r²SCAN predicts that WMnRh$_{2}$ (#123) has an average QTAIM atomic volume of W of 14.5 Å³, an average QTAIM atomic volume of Mn of 10.2 Å³ and an average QTAIM atomic volume of Rh of 15.7 Å³. r²SCAN gives PrNiIn (P-62m) an average QTAIM atomic volume of Pr of 21.5 Å³, an average QTAIM atomic volume of Ni of 19.9 Å³ and an average QTAIM atomic volume of In of 24.0 Å³. r2SCAN+rVV10 predicts that Nd(HSeO$_{3}$)(SeO$_{3}$)·2H$_{2}$O (#19) has an average QTAIM atomic volume of Nd of 16.1 Å³, an average QTAIM atomic volume of H of 1.9 Å³, an average QTAIM atomic volume of Se of 16.2 Å³ and an average QTAIM atomic volume of O of 16.2 Å³. r²SCAN predicts that ScMgZrIr (#216) has an average QTAIM atomic volume of Sc of 11.2 Å³, an average QTAIM atomic volume of Mg of 6.7 Å³, an average QTAIM atomic volume of Zr of 16.7 Å³ and an average QTAIM atomic volume of Ir of 40.6 Å³. r²SCAN gives NiCu$_{4}$Zn$_{4}$ (#139) an average QTAIM atomic volume of Ni of 12.5 Å³, an average QTAIM atomic volume of Cu of 12.2 Å³ and an average QTAIM atomic volume of Zn of 12.0 Å³. r²SCAN gives Y$_{2}$MgHfO$_{6}$ (#14) an average QTAIM atomic volume of Y of 12.4 Å³, an average QTAIM atomic volume of Mg of 4.6 Å³, an average QTAIM atomic volume of Hf of 9.6 Å³ and an average QTAIM atomic volume of O of 13.7 Å³. r²SCAN predicts that Mn$_{2}$Pd$_{9}$In (#123) has an average QTAIM atomic volume of Mn of 10.9 Å³, an average QTAIM atomic volume of Pd of 16.3 Å³ and an average QTAIM atomic volume of In of 14.4 Å³. r2SCAN+rVV10 predicts that Cs$_{2}$TlInBr$_{6}$ (#14) has an average QTAIM atomic volume of Cs of 41.2 Å³, an average QTAIM atomic volume of Tl of 30.0 Å³, an average QTAIM atomic volume of In of 15.2 Å³ and an average QTAIM atomic volume of Br of 41.1 Å³. r2SCAN+rVV10 predicts that SbS$_{6}$IF$_{6}$ (#13) has an average QTAIM atomic volume of Sb of 8.2 Å³, an average QTAIM atomic volume of S of 22.8 Å³, an average QTAIM atomic volume of I of 36.9 Å³ and an average QTAIM atomic volume of F of 16.5 Å³. r²SCAN gives Chevrel-phase YMo6S8 (R-3) an average QTAIM atomic volume of Y of 15.4 Å³, an average QTAIM atomic volume of Mo of 13.2 Å³ and an average QTAIM atomic volume of S of 22.3 Å³. r²SCAN predicts that MgFeGa$_{4}$ (#51) has an average QTAIM atomic volume of Mg of 6.7 Å³, an average QTAIM atomic volume of Fe of 14.4 Å³ and an average QTAIM atomic volume of Ga of 18.7 Å³. r2SCAN+rVV10 gives C20H20MnN2O8 (P-1) an average QTAIM atomic volume of N of 14.1 Å³, an average QTAIM atomic volume of H of 5.1 Å³, an average QTAIM atomic volume of Mn of 10.1 Å³, an average QTAIM atomic volume of C of 9.3 Å³ and an average QTAIM atomic volume of O of 15.9 Å³.